cyclo[C(CH3)CH2CH2CH2CH] on the Al-terminated (110) surface of D0₂₃ ZrAl3 | rev-vdW-DF2 | zero-point energy change on adsorption -0.01 eV | net Bader charge on the adsorbate -1.35 e | work function change on adsorption (one adsorbate per 1.47 nm²) 0.09 eV | highest harmonic wavenumber of the adsorbate 2976 cm-1
As vacancy near the interface of pseudomorphic In0.5Ga0.5P on GaAs(001), 2.1 Å from the interface 1 plane, in GaAs, coordinated to 4 Ga | DFT (r2SCAN) (remark: one site in one model; includes a wider rearrangement of the stack; the same calculation in HSE06 missed its lab check) | effective correlation energy U (charge -1) 0.37 eV
4H-SiC, Sc_Si–O_i pair, 4H polytype, charge 0, spin 1/2, on the quasi-cubic site of Si, about Cs symmetry, nucleus: C with 1 O at 1.36 Å, 2 Si at 1.83 Å and 1 Sc at 2.42 Å, with the most spin | hybrid DFT (HSE06) | principal ¹³C hyperfine value (smallest in size) 5.51 MHz | principal ¹³C hyperfine value (middle in size) 8.74 MHz | principal ¹³C hyperfine value (largest in size) 191 MHz | core-polarization part of the isotropic ¹³C hyperfine coupling -69.8 MHz
amorphous Ga-Zn oxide (Ga:Zn = 1:1), H atom (of a hydroxyl; nearest O at 0.983 and 1.73 Å; its O has Ga at 2.02 Å (which has 6 O), Zn at 2.11 Å (3 O), Zn at 2.12 Å (4 O)) at interstitial H (charge -1; as a hydroxyl; nearest metals Zn at 2.2 Å, Zn at 2.3 Å, Ga at 2.4 Å, Ga at 2.5 Å and Zn at 2.6 Å) | DFT (r2SCAN) (remark: such values missed their lab check, which had only other elements; a learned potential made the glass; metals trap two of the electrons; includes a lasting rearrangement of the glass) | quadrupole coupling C_Q of ²H 0.231 MHz | field-gradient asymmetry η 0.07